Calculations on a film, in (010) orientation, of Mo2V (about 11 Å thick ({110} on the underlying cubic axes), with Nb for the outermost V) with HSE06 yield a theoretical bandgap energy of 0.00 eV.
Calculations on MoCaSiO5 (C2/c, #15) with HSE06 yield a theoretical largest eigenvalue gap in the neighborhood of the Fermi level of 1.958 eV, a theoretical occupied-unoccupied gap of 1.174 eV and a highest spin moment of any atom of 1.216 μ_B.